Calculated properties

α-cristobalite SiO$_2$ (101) with silanol number α$_{OH}$ = 4.9 nm⁻² (single silanols), surface O atom (bonded to Si, and to Si of the adsorbate; 0.1 Å above the adsorbate-free surface's top heavy atom) beside the adsorbed product of the step O-SiMe2(NMe2)* + H → O-SiMe(NMe2)* + CH4 (earlier: SiMe2(NMe2)2 binds at O-H and loses NMe2 as HNMe2), coverage 0.61 per nm² by HSE06 ΔSCF on r2SCAN+rVV10 geometries (remark: its lab check passed, but had no case like this; the product may have lower forms) → O 1s XPS binding energy referred to the vacuum level of the surface before adsorption and calibrated to a single measured peak 537.63 eV, XPS chemical shift of O 1s from the substrate component -0.32 eV
clean α-Al$_2$O$_3$(0001) surface, surface O atom (bonded to H and 3 Al; donating an H bond to O; 0.1 Å below the adsorbate-free surface's top heavy atom) beside reacted EtCOOH (split into C3H5O2 (on Al) and H (on O)), coverage 0.73 per nm² by HSE06 ΔSCF on r2SCAN+rVV10 geometries (remark: other products may be lower) → O 1s XPS binding energy referred to the vacuum level of the surface before adsorption and calibrated to a single measured peak 537.18 eV, XPS chemical shift of O 1s from the substrate component 1.95 eV
clean monoclinic HfO$_2$($\bar{1}$11) surface, surface O atom (bonded to 3 Hf, and to Mo of the adsorbate; 1.0 Å below the adsorbate-free surface's top heavy atom) beside intact adsorbed MoO2Cl2, coverage 0.76 per nm² by HSE06 ΔSCF on r2SCAN+rVV10 geometries (remark: its lab check passed, but had no case like this) → O 1s XPS binding energy referred to the vacuum level of the surface before adsorption and calibrated to a single measured peak 535.04 eV, XPS chemical shift of O 1s from the substrate component -0.44 eV